First-principles data

We ran MACE-MPA-0 (machine-learned potential) on K2BiAsSnS6 (space group P3) and found that its E_f is -0.62 eV/atom.